Calculated properties

HSE predicts that Mn3Ir (space group P63/mmc) (at 2 GPa) has a mean atomic volume of 11.1 Å^3/atom.

SevenNet-l3i5+D3(BJ) (machine-learned potential) gives C6H3F3 (space group C2/c) (pressurized to 4.5 GPa) (remark: doubtful: it relaxed to a cell whose proportions differ from the given one's by over 8%) a lowest ω_opt(Γ) (< 0 if imaginary) of -38.27 cm^-1.

LAK gives ordered Hf0.25Zr0.75CoNiIn (space group P-43m) a D(E) averaged from about 0.4 eV below to about 0.4 eV above EF of 0.229 states/eV per atom, a spin polarization near EF of 53.63 % and a largest single-site spin moment (m_max) of 1.662 μB.

As measured, CdO (Fm-3m) has a bulk modulus of 140 GPa. rev-vdW-DF2 predicts that CdO (cadmium monoxide) (space group Fm-3m) has a bulk modulus of 137 GPa.

LAK gives Fe4AlSi3 (space group P4/mmm) (remark: doubtful: the k-mesh, or the interpolation on it, may be too coarse) a D(E) averaged from about 0.2 eV below to about 0.2 eV above EF of 0.256 states/eV per atom.

HSE predicts that K2NaUBr6 (space group Fm-3m) (remark: doubtful: it includes the strain energy of another functional's geometry) has an E_form of -1.87 eV atom⁻¹.

PET-OMAD-S (machine-learned potential) predicts that PdPtAgZn (space group I4/mmm) has a mean atomic volume of 14.7 Å^3/atom.

GGA-PBEsol predicts that SnPb2TeO4Br2 (space group Amm2) (-2.4% biaxial strain in the (100) plane) has a mean atomic volume of 18.9 Å^3/atom.

MS-PBEl predicts that Ag2Ge3 (space group P63/mmc) has a calculated bandgap of 0.00 eV.

PBEsol+DMFT predicts that Mn7Ni (space group Pmmm) (+4.5% biaxial strain in the (001) plane) has a long-time d-shell moment in the paramagnet (maximum over sites) of 1.251 μB, a max. d-shell μ_inst of 2.403 μB and a quasiparticle mass enhancement of 2.454.

SCAN predicts that TaN (tantalum(III) nitride) (space group P-62m) has a D(E) averaged from about 0.2 eV below to about 0.2 eV above EF of 0.089 states/eV per atom.

GGA-PBEsol gives PbN3I (space group P21/m) (remark: without LO-TO splitting) a highest Γ-point phonon frequency of 2155 cm^-1.

r²SCAN+rVV10 gives TiW2O8 (space group P-3m1) (remark: doubtful) a hole conductivity effective mass (directional harmonic mean) of 3.734 mₑ.

SevenNet-l3i5 (machine-learned potential) gives CuAlF4 (space group P-43m) a lowest ω_opt(Γ) (< 0 if imaginary) of 80.79 cm^-1.

BEEF-vdW gives NpRh2Ge2 (space group I4/mmm) (under uniaxial strain of +4.5% in the [001] direction) (remark: doubtful: the cells may be in different spin or electronic states, so their differences needn't come from the stated change) a mean atomic volume of 18.7 Å^3/atom.

r²SCAN gives TaAu6Ag (space group C2/m) a density ρ of 17.55 g/cm³, an average nearest-neighbor distance of 2.858 Å, an a-axis lattice constant of 9.088 Å, a cell length b of 4.139 Å, a lattice constant c of 8.331 Å and a β (conventional cell) of 117.3 degrees.

SevenNet-0 (machine-learned potential) gives Cr2RuPt (space group Pmmm) a mean atomic volume of 13.4 Å^3/atom.

GGA-PBEsol predicts that La3Cu3Sb4 (space group I-43d) has a mean atomic volume of 23.1 Å^3/atom.

r²SCAN gives SrTl2P2 (space group P63/mmc) a density ρ of 6.644 g/cm³, an average nearest-neighbor distance of 2.786 Å, an a-axis lattice constant of 4.229 Å, a lattice constant c of 18.02 Å and an average distance from the Tl site to its 4 nearest neighbors of 2.745 Å.

GGA-PBEsol predicts that ordered Cr2FeAl0.5Ga0.5 (space group Pmmn) (-1% biaxial strain parallel to (010)) has a mean atomic volume of 11.1 Å^3/atom.

GGA-PBEsol predicts that ordered CuIn0.5Al0.5O2 (space group P2/m) (pressurized to 1.5 GPa) (remark: doubtful) has a mean high-frequency relative permittivity of 5.508 and a direction-averaged n(0) of 2.347.

r²SCAN gives La2Mn2O5 (space group Pbam) a magnetic moment per atom of 0.89 μB per atom.

BLYP+D3 predicts that ordered SrSe0.25Te0.75 (space group Cmmm) (under uniaxial strain of +1.2% in the [100] direction) has a hole conductivity effective mass (directional harmonic mean) of 0.396 mₑ.

PET-OMAD-S (machine-learned potential) predicts that SrScAgTe3 (space group Cmcm) has a bulk modulus of 41 GPa.